Simulation summary

r2SCAN meta-GGA predicts that tetragonal SrLi2Cl4 [I-42d] has a ⟨q_Bader⟩(Li) of 0.91 e, a ⟨q_Bader⟩(Sr) of 1.65 e and a ⟨q_Bader⟩(Cl) of -0.87 e.
r2SCAN meta-GGA gives tetragonal NiCo2 [I41/amd] a 400–700 nm absorption cross section per volume of a sphere in water in the small-particle limit of 13 μm²/μm³ and a 700–1350 nm absorption cross section per volume of a sphere in water in the small-particle limit of 3.6 μm²/μm³.
r2SCAN meta-GGA gives tetragonal ZnPt9Fe2 [P4/mmm] an absolute local spin moment on Fe including SOC of 3.57 μB.
r2SCAN meta-GGA gives rhombohedral Nb2CuLiO6 [R3] a density of states effective mass for electrons of 7.3 m_0, an effective density of states for electrons at room temperature of 5e+20 cm⁻³, an energy offset of the second conduction band from the first of 0.00 eV, a m_h of 5.5 m_0, a m_dh* of 17 m_0 and a N_V (300 K) of 1.7e+21 cm⁻³.